DFT results

Task: estimate the DD-r²SCAN + one-dimensional multiphonon theory with HSE06 coupling result for a nearest-neighbor Sn(Si)–F(i) pair in diamond cubic Si (space group #227) (total magnetization (μB): 1 for q = 0, 0 for q = -1, metastable minimum for q = 0) (remark: one charge is never the lowest (negative U); from an extrapolated curve; other routes probably dominate; such values missed their lab check badly, and real capture can be far faster).
Answer: direct multiphonon capture cross-section at 300 K (electron capture at charge 0) 9.8e-23 cm²

Q: What does r²SCAN + one-dimensional multiphonon theory with HSE06 coupling give for a nearest-neighbor Ti(Hf)–N(i) pair in monoclinic HfO2 (M_tot = 1 μ_B at q = 0, M_tot = 0 μ_B at q = -1) (remark: one charge is never the lowest (negative U); the host also self-traps holes; from an extrapolated curve; other routes probably dominate; depends on where the coupling is taken; such values missed their lab check badly, and real capture can be far faster)?
A: The direct multiphonon capture cross-section at 300 K (hole capture at charge -1) is 1.2e-17 cm².

Q: What does r²SCAN + one-dimensional multiphonon theory with HSE06 coupling give for a nearest-neighbor N(O)–Vac(O) pair in bixbyite In2O3 (space group #206) (total magnetization (μB): 1 for q = +2, 0 for q = +1, metastable minimum for q = +1) (remark: one charge is never the lowest (negative U); the host also self-traps holes; the repulsion is overstated; depends on where the coupling is taken; such values missed their lab check badly, and real capture can be far faster)?
A: The direct multiphonon capture cross-section at 300 K (hole capture at charge +1) is 3.7e-20 cm².